Ba<sub>4</sub>Pt<sub>3</sub>O<sub>9</sub> [P1, No. 1] by r2SCAN -> Pugh's ductility index (B/G) 2.45, P-wave velocity V<sub>P</sub> 4.32 km s⁻¹, transverse speed of sound 2.22 km s⁻¹, mean sound velocity v<sub>m</sub> 2.49 km s⁻¹, Debye temperature θ<sub>D</sub> 295 K, κ<sub>min</sub> 0.77 W/m·K
LaPdSn [Pnma, No. 62] by r2SCAN -> elastic shear modulus 28.9 GPa, Young's modulus 77.3 GPa, Poisson's ratio ν 0.34, mass per unit volume 8.20 g/cm³, bulk modulus 80.2 GPa, A<sub>U</sub> 0.40
Ag2HgGeS4 [Pc] by r2SCAN -> energy separation between the two highest valence bands 0.00 eV
CaZn<sub>2</sub>BiSb [P3m1, No. 156] by r2SCAN+rVV10 -> total solar absorptance of an opaque surface 57 %, T<sub>vis</sub> of a 10 nm film 25 %, width of the hyperbolic region 0.00 eV, mean imaginary part of the interband dielectric function from 800 to 2500 nm 2.3
FeCoRh<sub>4</sub>Ga<sub>2</sub> [P4/mmm, No. 123] by r2SCAN -> lightness (L*) 78, CIELAB a* 0.00, CIELAB yellow-blue coordinate b* -1, chroma (C*<sub>ab</sub>) 1
RuNiSr2O6 [No. 225] by r2SCAN+U -> imaginary part of the dielectric constant due to interband transitions at 0.5 eV 1.3, imaginary part of the dielectric constant due to interband transitions at 0.75 eV 0.72, imaginary part of the dielectric constant due to interband transitions at 1 eV 0.64, imaginary part of the dielectric constant due to interband transitions at 1.25 eV 0.81, imaginary part of the dielectric constant due to interband transitions at 1.5 eV 1.1, imaginary part of the dielectric constant due to interband transitions at 2 eV 4.1
CaLa<sub>2</sub>Rh<sub>2</sub> [P4/mbm, No. 127] by r2SCAN -> mean net atomic charge of Ca from Bader analysis 1.00 e, mean net atomic charge of La from Bader analysis 1.21 e, mean net atomic charge of Rh from Bader analysis -1.71 e
KMnF<sub>6</sub> [P-1, No. 2] by r2SCAN+U -> site-projected magnetic moment of Mn 1.89 μB